Computed values

non-crystalline In-Ga oxide of metal composition In:Ga = 3:1, O atom (bonded to 4 In; to 3 In without the defect; 3.99 Å from the defect) at interstitial H (charge -1; as H on metal; nearest metals In at 1.8 Å, In at 1.9 Å, Ga at 2.8 Å, Ga at 3.2 Å and In at 3.5 Å) | LAK on r²SCAN geometries (remark: such values missed their lab check; a learned potential made the glass; usually not the lowest form at this charge) | ¹⁷O NMR quadrupolar coupling parameter C_Q: -2.65 MHz
NbSi2(10-11) slab (P6_422), outer planes as cut: Si/Si/Si/Si at depths of 0.0/0.6/0.7/1.3 Å | optB88-vdW//rev-vdW-DF2 (remark: not checked against measurements) | work function: 5.15 eV [experimental value: NbSi2 (P6222): work function = 4.19 eV (298 K)]
gas-phase dissociative ionization e⁻ + ZnEt(NiPr2) → Zn(NiPr2)⁺ + C2H5 + 2 e⁻ | B2GP-PLYP-D3(BJ)//ωB97X-D3(BJ) (remark: not checked against measurements; a ground state's spin is unsure) | thermochemical onset at 0 K: 9.91 eV
amorphous SiO2 with 4.1 OH per nm², band of the Si-O stretch of O bonded to Hf and Si (mixed with the Si-O stretch of OH bonded to Si; motion of the slab's own bonds; one mode per cell) at the reacting site before the step O-H* + O-Hf(C5H5)(NMe2)2* → (O)2Hf(C5H5)(NMe2)* + HNMe2 (earlier: HfCp(NMe2)3 binds at O-H and loses NMe2 as HNMe2), 1.5 nm² cell | PBEsol (remark: such values missed their lab check in r2SCAN+rVV10; one small patch, and a learned potential made the glass) | harm. freq.: 957 cm⁻¹
Pt2Si (I4/mmm), interstitial Cl atom | LAK + defect scattering theory (remark: not checked against measurements; a host atom left its site as it relaxed; may depend on the cell's size; spin-orbit coupling would change it) | orientationally averaged specific residual resistivity (dilute limit): 22.9 μΩ cm per at.%
a-InGaZnO (In:Ga:Zn = 10:1:1), O atom (bonded to 3 In and 1 Ga; 3.83 Å from the defect) at interstitial H (charge -1; as H on metal; nearest metals In at 1.8 Å, In at 2.0 Å, Ga at 3.2 Å, In at 3.3 Å and Zn at 3.5 Å) | r2SCAN (remark: not checked against measurements; a learned potential made the glass; usually not the lowest form at this charge; without the cell's charged background, about 0.2 eV higher per unit of positive charge; with the core hole its sign may differ) | initial-state O 1s core-level binding energy shift relative to the O average in the defect-free film: 0.44 eV | O 1s binding energy shift without final-state effects, relative to the same atom in the absence of the defect: 0.08 eV
zinc-blende Ge0.5Si0.5, interstitial W atom | DD-RSH-CAM (remark: a lower state may be missing; this method missed its lab check) | highest thermodynamically stable charge state: 1 e | lowest stable charge state q: 0.00 e
P63mc phase of GaN incorporating 1.2×10²¹ Mg atoms per cm³ in place of 2.78% of its Ga atoms, periodically repeated neutral dopants, lattice constants fixed at the undoped r2SCAN values, no SOC | LAK on r²SCAN geometries (remark: not checked against measurements) | hole Fermi energy (E_v − E_F) with the acceptors replaced by host atoms and their holes compensated by jellium: 0.159 eV
gaseous RhBr(CO), name: bromo(carbonyl)rhodium | binary-encounter-Bethe (BEB) theory on Hartree-Fock orbitals with an ωB97M-V threshold (remark: not checked against measurements; Hartree-Fock's electronic state may differ from DFT's) | σ_ion (total, electron impact, 70 eV): 11.9 Å² | σ_ion (total, electron impact, 100 eV): 11.6 Å² | σ_ion (total, electron impact, 200 eV): 9.31 Å² | σ_ion (total, electron impact, 500 eV): 5.57 Å² | σ_ion (total, electron impact, 1000 eV): 3.41 Å²
reaction Ru(CH2CHCHCH2)(PhEt)* → Ru(cyclo[C(CHCH3)CHCHCHCHCH])(CH2CHCHCH2)* + H* on Ru(10-11), PhEt: ethylbenzene | harmonic transition-state theory on RPBE//rev-vdW-DF2 (remark: a bond is so stretched that an adsorbate may be little more than its pieces; the barrier may be far too high, as the path may not begin at the reactant's lowest pose) | common logarithm of the rate constant of the back reaction in s⁻¹ per site, at 300 °C and unit coverages: 1.6
gas-phase reaction SbH2(iPr) → SbH2 + iPr | CCSD(T)//PBE0-D3(BJ) | bond dissociation enthalpy, ΔH_298: 217.5 kJ/mol
hydrolytic cleavage of the silicon–oxygen bond of the SiO2 model compound Si(OH)3-OSi(OH)F2 by H3O⁺ in aqueous acid, with 3 extra explicit water molecules and 1 M etchant, via an associative route | LC-ωPBE-D3(BJ)/SMD//B3LYP-D4 (remark: this method missed its lab check; in ωB97M-V/SMD it lies below a neighboring minimum, so is no barrier from that side; probably too high, as the hydronium must stay beside the bond) | relative Gibbs energy of TS1 (Si-O formation, 25 °C, separated reactants taken as zero): 71.5 kJ/mol | ΔG‡(TS2, H transfer) measured from the separated reactants at 25 °C: 83.5 kJ/mol | Gibbs free energy of TS3 (Si-O bond cleavage and H transfer) relative to the separated reactants at 25 °C: 86.3 kJ/mol
gas-phase reaction Al(CH3CH(CH3)O)(CH3)2 → Al(CH3CH(CH3)O)(CH3) + CH3 | a collision-limit estimate on r²SCAN-D4//PBE0-D3(BJ) with Lindemann falloff (remark: not checked against measurements) | decadic logarithm of the maximum rate coefficient in s⁻¹ at 300 °C in 100 Pa of N2: -11.1
romarchite (SnO), Cl-on-O substitution | DD-RSH-CAM | shortest Cl–Sn separation, defect charge +1: 2.55 Å | off-center distance of the Cl dopant, charge state +1: 0.48 Å
non-polar orthorhombic (Pbcn) Hf0.5Zr0.5O2 with Gd on 3.12% of the cation sites and Ta on 3.12% of the cation sites, stress-free, one quasi-random Hf15Zr15GdTaO64 cell | r²SCAN+rVV10 | effective CN of Ta: 5.7 | mean bond length of tantalum atoms: 1.988 Å | effective CN of O: 2.9 | mean bond length of oxygen atoms: 2.086 Å
CaCu4P2 (P4_2/mnm), r2SCAN-relaxed structure | HSE06 | average carrier speed at the Fermi level: 7.09 ×10⁵ m/s
vapor-phase ligand metathesis of MoO2Br2 with SiH2Cl2 giving MoH(O)2Br and SiHBrCl2 | ωB97M-V//ωB97X-D3(BJ) (remark: not checked against measurements) | H(TS) − H(separated reactants) at 298 K on the singlet (S = 0) surface: 106.9 kJ/mol
monoclinic HfO2(001) film on an amorphous SiO2 substrate, O atom (bonded to 2 Si at 1.63 Å with an angle of 135°; 4.0 Å from the defect's centre; 4.5 Å into the amorphous SiO2 from the interface) at interstitial H (charge +1; 6.7 Å into the amorphous SiO2 from the interface) in a stack | r²SCAN ΔSCF on HSE06 geometries (remark: atoms' shifts narrowly missed their lab check; one small model of the interface; includes this model's interface dipole) | O 1s binding energy shift with respect to the average peak position within the monoclinic HfO2 without the defect: 2.77 eV
CuCl2 (001) surface, ligand transfer Cl* + Zn(C2H5)2 → C2H5* + ZnCl(C2H5), which hands C2H5 to a top Cu atom (originally bonded to 4 Cl), in-plane supercell area: 1.67 nm2 | RPBE//r²SCAN+rVV10 (remark: not checked against measurements; a lower magnetic state may exist; its electronic state is in doubt) | adsorption energy before reaction (negative if bound): 0.07 eV | ΔE_rxn (separated reactants → adsorbed products, before desorption): -0.09 eV | E_rxn for the most stable form of the surface found, isolated reactants to isolated products: -0.60 eV
Sc-Ta co-doped Pbcn ZrO2 (6.25 cat.% Sc, 6.25 cat.% Ta), zero external stress, random alloy modelled by one Zr28Sc2Ta2O64 SQS | r²SCAN+rVV10 (remark: not checked against measurements) | pseudocubic lattice parameter, shortest axis: 4.990 Å | b_pc (a_pc ≤ b_pc ≤ c_pc): 5.183 Å | largest of the three pseudocubic cell lengths: 5.638 Å
CH3C/TiN(100), N/Ti-terminated surface, periodic surface cell of 1.07 square nanometres | optB88-vdW//rev-vdW-DF2 (remark: not checked against measurements) | E_form per adsorbate (mean, 0.9 nm⁻², reference states CH4(g), H2(g)): 2.94 eV | E_form per adsorbate (mean, 1.9 nm⁻², reference states CH4(g), H2(g)): 2.94 eV | E_form per adsorbate (mean, 3.7 nm⁻², reference states CH4(g), H2(g)): 2.92 eV | E_form per adsorbate (mean, 4.7 nm⁻², reference states CH4(g), H2(g)): 2.94 eV | E_form per adsorbate (mean, 5.6 nm⁻², reference states CH4(g), H2(g)): 2.94 eV | E_form per adsorbate (mean, 6.5 nm⁻², reference states CH4(g), H2(g)): 2.99 eV
OsAl (Pm-3m), one H atom captured by the Os monovacancy, 1 Os and 4 Al around the H atom, energy to form the vacancy counted, H2 gas as the H source, removed Os placed in a pure Os reservoir | PBEsol on rescaled r²SCAN geometries (remark: not checked against measurements) | solution energy without ZPE correction: 1.07 eV | energy of dissolution (r2SCAN ZPVE included): 1.14 eV
Ta(CH3O)2(NH)* + CH3OH* formation from Ta(CH3OH)(CH3O)2(NH)* on the (10-11) plane of ε-TaN with a terminating N layer | harmonic transition-state theory on RPBE//rev-vdW-DF2 | 200 °C forward rate constant, log10(k/s⁻¹): 10.5 | 300 °C forward rate constant, log10(k/s⁻¹): 11.1 | 400 °C forward rate constant, log10(k/s⁻¹): 11.6 | common logarithm of the rate constant of the back reaction in s⁻¹ per site, at 300 °C and unit coverages: 3.8
wurtzite AlN with Lu on 8.33% of the cation sites, (0001) film at +1% biaxial strain, one quasi-random Al44Lu4N48 cell, lowest unconstrained path found for polarization reversal in 48 formula units | LDA (remark: not checked against measurements) | ferroelectric switching energy barrier: 78.3 meV per formula unit